Crystal	System	Method	Remark	Result
bilayer of α-In2Se3-type Al2Te3 (fourfold side down) in AbBcA BcCaB stacking	site order: bottom to top, uppercase = anion	DFT-LDA	not checked against measurements; rough, as the gap is nearly or fully closed	vertical separation between the closest atomic planes of neighboring layers 3.259 angstrom; potential step (top vacuum minus bottom vacuum) -2077.4 mV; interlayer shear mode frequency in the rigid-layer approximation 13.9 cm⁻¹; layer-breathing mode (LBM) frequency for rigid layers 21.5 cm⁻¹
hydroxylated m-HfO₂(-111) with 2.3 terminal and 2.3 bridging OH groups per nm²	band of the bend of OH bonded to two Hf (the 5th highest in wavenumber of 5 such; one mode per cell) at the reacting site after the step O-H* + TiCl4 → O-TiCl3* + HCl, slab model with a cell area of 1.3 nm²	GGA-PBEsol	not checked against measurements; the product may have lower forms; rough, from few k-points	integrated IR absorption intensity per cell, summed over both in-plane polarisations 170 km/mol
aqueous cleavage of the Si-O bond of Si(OH)2F-OH by F⁻ with NH4⁺	associative mechanism, 3 additional explicit waters, preformed etchant complex at 1 mol/L	LC-ωPBE-D3(BJ)/SMD//B3LYP-D4	this method missed its lab check	Gibbs energy change ΔG for forming the prereaction complex from the separated reactants at 25 °C 5.2 kJ mol⁻¹; relative Gibbs energy of TS1 (Si-F formation, 25 °C, separated reactants taken as zero) 28.6 kJ mol⁻¹; Gibbs energy change from the separated reactants to the first intermediate (adduct) at 25 °C 2.9 kJ mol⁻¹; free energy of the third transition state (Si-O bond breaking with hydrogen transfer) with respect to the isolated reactants at 25 °C 56.3 kJ mol⁻¹; Gibbs energy ΔG of the post-reactive complex relative to the reactants at infinite separation (25 °C) 18.6 kJ mol⁻¹
N replacing O, plus added H, near the interface of an amorphous Al₂O₃ layer on amorphous InGa₃Zn₂O₈	2.5 Å deep in a-InGa₃Zn₂O₈, measured from interface 1	r²SCAN	one site in one model; the glass itself may hold the carrier; the passivant doesn't stay bonded at the defect; includes a wider rearrangement of the stack; an unsure charge correction; the same calculation in HSE06 missed its lab check	+6/0 trap level above the valence band edge of amorphous InGa₃Zn₂O₈ 1.14 eV; +5/0 trap level above the valence band edge of amorphous InGa₃Zn₂O₈ 1.16 eV
amorphous In-Zn oxide (In:Zn = 2:1)	In atom (bonded to 5 O; 2.89 Å from the defect) at an O vacancy holding one H (charge +1; as H on metal; the missing O was bonded to 3 In and 1 Zn; nearest metals In at 2.3 Å, In at 2.4 Å, In at 2.4 Å, Zn at 2.7 Å and In at 2.9 Å)	HSE06 on r2SCAN geometries	such values missed their lab check, which had only other elements; a learned potential made the glass; the structure isn't a minimum in HSE06; includes a lasting rearrangement of the glass	¹¹⁵In quadrupole coupling C_Q (eQV_zz/h) 182 MHz
low-density a-InGaZnO₄ model with ρ = 4.75 g·cm⁻³	O atom (neighbours Ga at 1.85 Å (which has 4 O), In at 2.20 Å (4 O), In at 2.22 Å (5 O), In at 2.32 Å (4 O); 2.76 Å from the defect) at an O vacancy with one H 3.1 Å away (charge 0; as H on metal; the missing O was bonded to 1 In, 1 Ga and 1 Zn; the metals nearest to the vacant site are In at 1.7 Å, Zn at 2.2 Å, Zn at 3.2 Å, In at 3.4 Å and Ga at 3.4 Å)	LAK on r2SCAN geometries	not checked against measurements; a learned potential made the glass; this form is never the stable one in HSE06	one-third of the trace of the ¹⁷O hyperfine tensor -54.7 MHz; smallest-magnitude principal value of the ¹⁷O hyperfine tensor -46.2 MHz; intermediate-magnitude ¹⁷O A-tensor principal component -46.7 MHz; principal value of A(¹⁷O) with the largest magnitude -71.4 MHz
normal As-As bond with 2 extra H atoms near the Al₂O₃/In₀.₅Ga₀.₅As(001) interface with As termination	1.2 Å from interface 2 on the In₀.₅Ga₀.₅As side, bottom As-terminated In₀.₅Ga₀.₅As(001) surface in contact with Al₂O₃	TASK	one site in one model; one charge is only metastable; the passivant doesn't stay bonded at the defect; includes a wider rearrangement of the stack; its depth differs with its charge; the same calculation in HSE06 missed its lab check	+2/+1 CTL relative to the In₀.₅Ga₀.₅As VBM -1.34 eV; +2/0 CTL relative to the In₀.₅Ga₀.₅As VBM -1.02 eV
O dangling bond backed by one Al near the amorphous Al₂O₃/monolayer MoS₂ interface	0.9 Å into the amorphous Al2O3 from interface 2, total charge 0, reaction: O-H + H′2 → O-H′ + HH′	HISS + transition-state theory with a kT/h prefactor	one path at one site in one model; not checked against measurements	common logarithm of the forward rate coefficient in s⁻¹, with zero-point correction, at 125 °C -11.1; common logarithm of the forward rate coefficient in s⁻¹, with zero-point correction, at 400 °C -1.0; log10(k_rev/s⁻¹) with zero-point energy correction at 125 °C -11.0; log10(k_rev/s⁻¹) with zero-point energy correction at 400 °C -1.0
tetragonal rutile SnO₂	Al_Sn, spin magnetic moments of 1 and 0 μB in charge states 0 and -1, respectively	DD-r2SCAN	such values missed their lab check	0 K emission peak width (FWHM) for capture of a CBM electron by the 0 charge state 0.56 eV
SiH₂Cl₂ on GaN(0001) with 75% of the top-layer Ga atoms bonded to H	molecular adsorption, coverage 0.95 nm⁻²	r2SCAN+rVV10	the slab has an unscreened polarization field; at best metastable, as a reacted form is lower in r2SCAN+rVV10; a bond of the surface opens	shortest Cl_ads–Ga_surf bond distance 2.63 angstrom; largest change in silicon-chlorine bond length on adsorption 0.046 angstrom; largest change in silicon-hydrogen bond length on adsorption 0.025 angstrom
amorphous In-Ga-Zn oxide (In:Ga:Zn = 1:1:2)	O atom (bonded to 1 In, 1 Ga and 1 Zn; 2.98 Å from the defect) at an O vacancy with one H 2.1 Å away (charge -1; as H on metal; the missing O was bonded to 1 Ga and 3 Zn; the metals nearest to the vacant site are Ga at 1.5 Å, Zn at 1.7 Å, Zn at 1.8 Å, Zn at 2.0 Å and Zn at 3.3 Å)	LAK on r2SCAN geometries	such values missed their lab check; a learned potential made the glass; it may ionize in a larger cell; metals trap two of the electrons, and in HSE06 such forms are almost never as stable as charge +1	¹⁷O quadrupole coupling C_Q (eQV_zz/h) 4.11 MHz
O migration toward the Si-terminated (10-12) face of TaSi₂ from below	9.8 O/nm² adlayer (10 per cell), initial state: weakest-bound atom at its most stable site up to 2.15 Å deep, final state: at its most stable surface site, others adsorbed throughout	r2SCAN+rVV10 + harmonic transition-state theory on rescaled rev-vdW-DF2 geometries and vibrations	not checked against measurements; a whole plane shifted sideways, so it may depend on the slab's size	log₁₀(k/s⁻¹) at 200 °C -15.0; log₁₀(k/s⁻¹) at 300 °C -10.1; log₁₀(k/s⁻¹) at 400 °C -6.6
excess boron atom in a-Ti₃₇Al₂₇C₃₆	in one cell, at the highest saddle of the easiest endless path, with nearby atoms Al 2.15, Ti 2.21, Al 2.28, Ti 2.29 Å away, without zero-point energy	PBEsol on rescaled r2SCAN geometries	not checked against measurements; for H in metallic glasses such barriers are mostly above the measured ones; a learned potential made the glass	activation energy of permeation per atom, relative to α-rhombohedral B 1.28 eV; diffusion activation energy E_D 2.29 eV
zircon-type HfSiO₄	F_O-Hᵢ pair, charge +1, spin 1/2, about C1 symmetry, nucleus: O with 1 Si at 1.64 Å, 1 H at 1.82 Å and 2 Hf at 2.14 to 2.29 Å, 1.82 Å from the atom with the most spin	r2SCAN on HSE06 geometries	this charge is never the stable one; in a test radical the isotropic part was over 25% off the all-electron value	isotropic part of the ¹⁷O hyperfine tensor -63.4 MHz; anisotropic part b of the ¹⁷O hyperfine interaction (A∥ = a_iso + 2b) -21.6 MHz
aqueous [Ga(NH2OH)3(H2O)3]³⁺	octahedral, singlet, ligand bound by 3 O on N, protonated at amine N ×3; ligand, in any protonation state: hydroxylamine	ωB97M-V/SMD//B3LYP-D4 with 12 explicit outer waters	-	summed IAO partial charge of the outer waters 0.64 e
reaction Rh(cyclo[CCH2CH2CHCHCH2CH2CH])(acac)* → Rh(acac)* + cyclo[CCH2CH2CHCHCH2CH2CH]* on Rh(211)	acac: acetylacetonate	harmonic transition-state theory on r2SCAN+rVV10//rev-vdW-DF2	the same calculation in rev-vdW-DF2 missed its lab check on barriers; the slab's lower magnetic state isn't used	log10 of the site-normalized backward rate constant in s⁻¹ at unit coverages, 300 °C 8.3